Calculated properties

crystal & space group & case & method & remark & result \\
\hline
amorphous HfO$_{2}$ with 6.7 OH per 100 Å² of surface & - & reaction O-[C4H12NSi]* + HfCp(NMe2)3 → O-Hf(C5H5)(NMe2)2* + [C4H12NSi]NMe2 (HfCp(NMe2)3 = (cyclopentadienyl)tris(dimethylamido)hafnium) at a full inhibitor layer of bis(dimethylamino)dimethylsilane (bound by SiMe2(NMe2)2 + H* → SiC4H12N* + C2H7N; 1.7 per nm²), less one molecule per cell,, 1.19 nm² surface unit cell & r2SCAN+rVV10 & not checked against measurements; one patch of a glass that a learned potential made & reaction energy (from the separated reactants to the adsorbed products) -1.20 eV; reaction energy (from the separated reactants to the separated products) 0.02 eV \\
diamond cubic Si & Fd-3m & Pb on Si's site, neutral & r²SCAN & - & distance from Pb to Si (the 4 nearest Si) 2.58 Å; stretching force constant between Pb and Si (the 4 nearest Si) 7.4 eV/Å² \\
monoclinic (P21/c) Hf0.5Zr0.5O2 with N on 3.12% of the anion sites and compensating vacancies on 1.56% of the O sites & - & clamped to the polar phase's (001) plane at +2% biaxial strain, in its own lowest orientation, one quasi-random Hf16Zr16O61N2 cell & GGA-PBEsol & not checked against measurements & mean static permittivity (at fixed strain) 19.3; static permittivity normal to the film (at fixed strain, with its long axis in the film's plane and its twofold axis in the film's plane) 21.5; mean optical permittivity 5.20; lowest principal static permittivity (at fixed strain) 16.7; middle principal static permittivity (at fixed strain) 19.8; highest principal static permittivity (at fixed strain) 21.5 \\
SbMe3 adsorbed on hydroxylated α-Al2O3(0001), with 15.3 bridging OH per nm² & - & coverage 0.73 per nm², intact & ωB97M-V//r2SCAN+rVV10 & not checked against measurements & adsorption energy (negative if bound) -0.60 eV \\
aqueous reaction between the OH⁻ anion and Si(OH)$_{3}$-F that breaks the Si–F bond & - & associative pathway, 3 additional explicit waters, etchant concentration 1 mol/L & B3LYP-D4/C-PCM & this method missed its lab check & Gibbs energy rise at 25 °C (between the two points that set ωB97M-V's barrier) 63.9 kJ/mol \\
amorphous oxide with a metal composition of In:Ga:Zn = 3:1:1 & - & O atom (bonded to 3 In and 1 Zn at 1.96 to 2.26 Å), melt-quench model no. 1, without defects & r²SCAN & such values missed their lab check; a learned potential made the glass & quadrupole coupling C_Q of ¹⁷O -2.34 MHz; field-gradient asymmetry η 0.32 \\
4H-SiC(000$\bar{1}$) with bilayer-height steps and H termination away from the reaction site & - & reaction H2(g) + Cl* → H* + HCl(g) (exchange with a surface group; the two bonds swap partners) at a surface Si atom at a step's edge, H on an adjacent Si, 2.62 nm² surface cell & r2SCAN+rVV10 & - & H-Si distance at the transition state (a bond that the reaction forms) 2.10 Å; H-Cl distance at the transition state (a bond that the reaction forms) 1.93 Å; H-H distance at the transition state (a bond that the reaction breaks) 0.80 Å; Si-Cl distance at the transition state (a bond that the reaction breaks) 3.56 Å; lower bound on the transition state's imaginary frequency 612 cm-1 \\
O vacancy with two H inside, in amorphous GaZnO (cation ratio Ga:Zn = 1:2) & - & Fermi level at the CB minimum, reservoirs ½O$_{2}$ and ½H$_{2}$ & HISS & a learned potential made the glass; not checked against measurements & standard deviation over sites of the formation energy (charge +2) 0.75 eV; standard deviation over sites of the formation energy (charge 0) 0.41 eV \\
zinc blende AlP & - & N at an interstitial site & HSE06 & a lower state may be missing; this method missed its lab check & lowest stable charge -1 e \\
gas-phase EI fragmentation pathway W(O)H + e⁻ → WO + H⁺ + 2e⁻ & - & - & PBE0-D3(BJ)//ωB97X-D3(BJ) & not checked against measurements; a ground state's spin is unsure & thermochemical threshold energy at 0 K 16.50 eV \\
adsorbed CF$_{2}$ on clean InP(110) & - & molecular adsorption, coverage 0.68 nm⁻² & HSE06-D3//r2SCAN+rVV10 & the same calculation in r2SCAN+rVV10 missed its lab check; a bond of the surface opens & adsorption energy (negative if bound) -1.20 eV \\
amorphous indium gallium oxide (In:Ga = 1:2) with self-trapped holes forming a peroxide defect of charge +2 & - & average over VBM sites, E$_{F}$ at the CBM, referenced to the pristine film & HISS & a learned potential made the glass; not checked against measurements, and a related check on crystals missed & formation energy (charge +2) 4.46 eV \\
(2×1) Ge(100) with one hydrogen atom chemisorbed on each atom of the surface dimers & - & etch step (*Ge)GeF3 + HF(g) + HF(g) → *GeH + GeF4(g) + HF(g) (HF breaking the last Ge-Ge back bond, with a second HF as the proton's relay; once the site has reacted with 2 HF), 1.28 nm² supercell & HSE06-D3(BJ)//r2SCAN+rVV10 with a ωB97M-V cluster correction & not checked against measurements & co-adsorption energy of both molecules before reaction (negative if bound) -0.70 eV \\
gas-phase ligand exchange between SiBr$_{4}$ and Zn(C$_{2}$H$_{5}$)$_{2}$ to form SiBr$_{3}$CH$_{2}$CH$_{3}$ and Zn(C$_{2}$H$_{5}$)Br & - & - & transition-state theory with Eckart tunneling on r2SCAN-D4//ωB97X-D3(BJ) & not checked against measurements & log10 of the rate constant in cm³ molecule⁻¹ s⁻¹ (100 °C, high-pressure limit) -27.0; log10 of the rate constant in cm³ molecule⁻¹ s⁻¹ (200 °C, high-pressure limit) -24.5; log10 of the rate constant in cm³ molecule⁻¹ s⁻¹ (300 °C, high-pressure limit) -22.9; log10 of the rate constant in cm³ molecule⁻¹ s⁻¹ (400 °C, high-pressure limit) -21.8 \\
gaseous Fe(CO)3(NCMe) & - & name: (acetonitrile)tricarbonyliron & binary-encounter-Bethe (BEB) theory on Hartree-Fock orbitals with an ωB97M-V threshold & not checked against measurements; Hartree-Fock's electronic state may differ from DFT's & total electron-impact ionization cross section at 8 eV 0.181 Å²; total electron-impact ionization cross section at 10 eV 0.459 Å²; total electron-impact ionization cross section at 12 eV 0.857 Å²; total electron-impact ionization cross section at 15 eV 1.55 Å²; total electron-impact ionization cross section at 20 eV 3.99 Å²; total electron-impact ionization cross section at 30 eV 9.21 Å² \\
dysprosium-doped GaN, rocksalt phase, doping level 33.3% of cation sites & - & zero pressure, one Ga$_{32}$Dy$_{16}$N$_{48}$ SQS & r2SCAN+rVV10 & not checked against measurements & lattice constant a 4.572 Å \\